Computed values

According to r2SCAN+U, Cu₂NiO₄ (space group I4₁/a) has a formation energy of -0.68 eV atom⁻¹.

At the DFT-r2SCAN level, Ho5Au2Bi (space group I4/mcm) shows a reflectivity for light of wavelength 450 nm of 39 %, a reflectivity for light of wavelength 550 nm of 45 %, a reflectivity for light of wavelength 633 nm of 51 % and a reflectivity for light of wavelength 650 nm of 52 %.

At the DFT-r2SCAN level, Y₂NiPt (space group Pmn2₁) shows a density of states at the Fermi energy including spin-orbit interaction of 0.64 per eV per atom and an atomization energy per atom with SOC of 5.33 eV atom⁻¹.

According to r2SCAN shifted to the HSE06 gap, AgBiPtS₃ (space group P2₁2₁2₁) has a n(0) of 3.39, a high-frequency dielectric constant ε∞ of 11.5, a n(589 nm) of 4.56, an optical birefringence (λ → ∞) of 0.311, an optical birefringence at 589 nm of 1.250 and a threshold energy for direct absorption of 1 per micrometer of 1.59 eV.

According to r2SCAN+rVV10, Cs2SrMgI6 (space group Fm-3m) has a me* of 0.35 mₑ.

According to DFT-r2SCAN, SrCa₄Pd (space group Immm) has a mean atomic volume of 38.8 A^3/atom.

At the r2SCAN+rVV10 level, vacancy-ordered double perovskite Rb₂PdCl₆ (space group Fm3̄m) shows a VB1–VB2 splitting of 0.00 eV.

According to DFT-r2SCAN, Sr2Ag3AlSn4 (space group P-4m2) has a mean atomic volume of 25.3 A^3/atom.

According to r2SCAN+rVV10, Tl3CaIn3I8 (space group R-3m) has an occupation n_5p per I atom of 5.3 and a VBM-referenced center of mass of the occupied I 5p partial DOS of -2.33 eV.

At the r2SCAN+rVV10 level, Ti2Se2S (space group R-3m) shows a wavelength of the dip in R(λ) of 480 nm and a reflectivity at the dip of 35 %.

According to DFT-r2SCAN, Sc₁₂Ni₆Cu (space group Im3̄) has an occupation n_3d per Sc atom of 1.9, a centroid of the occupied Sc 3d PDOS (EF = 0) of -1.47 eV, an occupation n_3d per Ni atom of 8.9, a centroid of the occupied Ni 3d PDOS (EF = 0) of -2.25 eV, an occupation n_3d per Cu atom of 9.7 and a centroid of the occupied Cu 3d PDOS (EF = 0) of -2.85 eV.

According to DFT-r2SCAN, SrRh2GeAs (space group I4mm) has a formation energy of -0.87 eV atom⁻¹.